Computed values

* HgWO4 (space group C2/c): r2SCAN+D3(BJ) static permittivity 12.7
* ZnC4H4Se2S2 (space group C2): DFT (PBEsol) static permittivity 5.1
* double perovskite NaLa$_{2}$TaO$_{6}$, +3% uniaxial strain along [100], other dimensions held: DFT (PBEsol) static permittivity 34.6
* InAl3P3As (space group Pmm2), +0.75% biaxial strain in the (001) plane: DFT (PBEsol) static permittivity 11.6